At the r2SCAN+rVV10 level, Mo(C6H6)2 adsorbed on bare (111) face of copper (0.88 nm² of surface per supercell) shows a shortest distance from the molecule's H to the surface's Cu of 2.61 Å and a sum of the Bader net atomic charges over the adsorbed molecule of 0.31 e.